O vacancy near the amorphous La$_2$O$_3$/amorphous HfO$_2$ interface, 2.3 Å into the amorphous HfO2 from interface 1, at a site bonded to 3 Hf by DFT-HSE06 (remark: one site in one model; not converged with the cell's size; a lower structure may be missing; this method missed its lab check; includes rebonding) -> vertical level above valence band of amorphous La2O3 (charge +2 to +1) 4.48 eV, relaxation energy after the vertical transition (charge +2 to +1) 1.23 eV, vertical level above valence band of amorphous La2O3 (charge +1 to +2) 1.90 eV, relaxation energy after the vertical transition (charge +1 to +2) 1.35 eV, mass-weighted displacement ΔQ between the charge states (+2/+1) 9.1 amu^½ Å